DFT results

PbMg₃S₂Se₂ (space group Cmmm) | PET-OMat-S (machine-learned potential) (remark: without LO-TO splitting) | maximum zone-center phonon frequency (no LO-TO splitting) 278 cm^-1